{"compound": "Ir₂CuNiAl₄", "space_group": "#21", "method": "PET-OMat-S (machine-learned potential)", "remark": "without LO-TO splitting", "maximum zone-center phonon frequency (no LO-TO splitting) [1/cm]": 495}
{"compound": "double perovskite Sr₂AlNbO₆", "system": "-0.5% biaxial strain in the (110) plane", "method": "GLLB-SC", "calculated lowest direct bandgap [eV]": 5.445}
{"compound": "NaBiS₂", "space_group": "#160", "method": "PBEsol", "bulk modulus K [GPa]": 43}
{"compound": "HfGaAl", "space_group": "#187", "method": "r2SCAN", "calculated electronic band gap [eV]": 0.0}
{"compound": "Pt4AgTi4Cu", "space_group": "Pmm2", "method": "PBEsol", "calculated electronic band gap [eV]": 0.0}
{"compound": "BaCaAs₁₂", "space_group": "#6", "method": "PET-OMat-S (machine-learned potential)", "remark": "without LO-TO splitting", "maximum zone-center phonon frequency (no LO-TO splitting) [1/cm]": 220}
{"compound": "NiP₂", "space_group": "#58", "method": "LDA", "formation energy from the elements [eV/atom]": -0.5, "measured": "NiP2 (C2/c): formation enthalpy = -129.3 kJ/mol, or -0.4467 eV/atom (298 K, relative to white phosphorus)"}
{"compound": "SrCaZrPbO6", "space_group": "R3", "system": "+0.8% uniaxial strain along [1-100]", "method": "HSE06", "calculated electronic band gap [eV]": 3.9}
{"compound": "MgCu₂In₂S₅", "space_group": "#8", "method": "HSE06", "cell volume per atom [Å^3/atom]": 22}
{"compound": "LaPtSiN", "space_group": "#129", "method": "HSE06", "c33 [GPa]": 341.5, "c44 [GPa]": 86.43, "polycrystalline Poisson's ratio ν (Hill average)": 0.288, "aggregate compressional wave velocity V_P [km/s]": 5.270, "isotropic aggregate V_S [km/s]": 2.875, "θ_D^el [K]": 374.8}
{"compound": "KTlPb₂Cl₆", "space_group": "#146", "system": "+3% biaxial strain in the (10-10) plane, other dimensions held", "method": "HSE06", "calculated electronic band gap [eV]": 4.0}
{"compound": "FrPbF₃", "space_group": "#161", "method": "PET-MAD-S 1.6 (machine-learned potential)", "remark": "doubtful", "formation energy from the elements [eV/atom]": -2.7}
{"compound": "V₂Pt₃Ir₃", "space_group": "#187", "method": "r2SCAN", "cell volume per atom [Å^3/atom]": 14}
{"compound": "YPdAu₄", "space_group": "#216", "method": "PBEsol", "bulk modulus K [GPa]": 148}
{"compound": "Ge₂Si", "space_group": "#44", "system": "-3% uniaxial strain along [001]", "method": "optB88-vdW", "strain energy [meV/atom]": 6.048, "tension-positive uniaxial stress [GPa]": -2.748}
{"compound": "LiCdPTe₄", "space_group": "#82", "system": "-1.6% uniaxial strain along [110]", "method": "r2SCAN", "remark": "without LO-TO splitting", "maximum zone-center phonon frequency (no LO-TO splitting) [1/cm]": 354}
{"compound": "Ba₄PdPt₃Te₄", "space_group": "#5", "method": "r2SCAN", "formation energy from the elements [eV/atom]": -1.3}
{"compound": "Hg₂InAlI₄", "space_group": "#1", "system": "+2.25% biaxial strain in the (001) plane, other dimensions held", "method": "r2SCAN", "calculated lowest direct bandgap [eV]": 2.449}
{"compound": "vaterite CaCO₃ (Ama2 model)", "method": "TASK", "calculated lowest direct bandgap [eV]": 6.516}
{"compound": "PbAt2", "space_group": "P63mc", "system": "+1.2% uniaxial strain along [11-20]", "method": "r2SCAN+rVV10", "average lateral strain [%]": -0.394}
{"compound": "AlBN2", "space_group": "P-4m2", "system": "-0.75% biaxial strain in the (110) plane", "method": "PBEsol", "lowest ω_opt(Γ) (< 0 if imaginary) [1/cm]": 421.8, "mean phonon thermal conductivity κ_ph at a temperature of 300 K [W/m-K]": 128.5, "phonon thermal conductivity κ_ph in the plane normal to c at 300 K [W/m-K]": 135.7, "c-axis lattice thermal conductivity at 300 K [W/m-K]": 114.0, "isotopically pure lattice thermal conductivity κ_pure at 300 K, averaged over x, y and z [W/m-K]": 131.6}
{"compound": "AlVO4", "space_group": "F-43m", "system": "+2% biaxial strain in the (001) plane", "method": "CHGNet 0.3.0 (machine-learned potential)", "cell volume per atom [Å^3/atom]": 22}
{"compound": "K₂CaSnO₄", "space_group": "#10", "method": "mBEEF", "formation energy from the elements [eV/atom]": -2.1}
{"compound": "MgZnS₂", "space_group": "#156", "system": "+1% uniaxial strain along [1-100]", "method": "MS1", "cell volume per atom [Å^3/atom]": 21}
{"compound": "Na₂CdSiS₃Te", "space_group": "#8", "method": "mTASK", "calculated lowest direct bandgap [eV]": 3.317}
{"compound": "IrPt₂", "space_group": "#164", "method": "SevenNet-0 (machine-learned potential)", "cell volume per atom [Å^3/atom]": 15}
{"compound": "BaSr₃O₄", "space_group": "#221", "system": "at 4 GPa", "method": "PBEsol", "lowest ω_opt(Γ) (< 0 if imaginary) [1/cm]": 74.08, "mean phonon thermal conductivity κ_ph at a temperature of 300 K [W/m-K]": 5.589, "isotopically pure lattice thermal conductivity κ_pure at 300 K, averaged over x, y and z [W/m-K]": 5.601}
{"compound": "Sc₂B₂O₄SeS", "space_group": "#8", "method": "PBEsol", "conduction-band effective mass [m_e]": 1.37}
{"compound": "Pt₅AlP", "space_group": "#123", "method": "OFR2", "formation energy from the elements [eV/atom]": -0.6}
{"compound": "NbAuAl", "space_group": "#107", "method": "r2SCAN", "phonon-limited basal-plane resistivity at 300 K [uOhm cm]": 30.88, "phonon-limited resistivity along the c axis at 300 K [uOhm cm]": 77.81, "electron-phonon coupling strength λ": 0.709, "average distance an electron travels between collisions at 300 K [nm]": 4.682}
{"compound": "1T-HfSe2", "space_group": "P-3m1", "system": "-0.8% uniaxial strain along [1-100]", "method": "rev-vdW-DF2", "cell volume per atom [Å^3/atom]": 25}
{"compound": "In₅AlP₄As₂", "space_group": "#156", "method": "RS-DDH", "calculated electronic band gap [eV]": 0.7}